1. PtAu (space group R-3m), (10-10) surface, 5.7 Å film: PBEsol surface energy 1.66 J/m2
2. (100) rutile-type ZrO2 surface, thickness t = 9.8 Å: SevenNet-l3i5 (machine-learned potential) surface energy 1.06 J/m2; vs expt.: ZrO2 (monoclinic, P21/c): mean surface energy = 3.4 J/m² (surface enthalpy, anhydrous surface, averaged over facets, calorimetry on nanoparticles)
3. (0001) hcp Rh surface (space group P6_3/mmc), thickness t = 17.5 Å: PET-OMat-S (machine-learned potential) surface energy 2.03 J/m2
4. Bi2O2Se (space group I4/mmm), (101) surface, 3.7 Å film: PBEsol (remark: doubtful: it includes the strain energy of another functional's geometry) surface energy 0.61 J/m2